Crystal & Space group & Functional & Density of states within about 0.4 eV of the Fermi level [states/eV per atom] \\
\hline
Cr3Si-type Mo3Pt & - & LAK & 0.921 \\
HfTiN & P2/m & GGA-PBEsol & 0.642 \\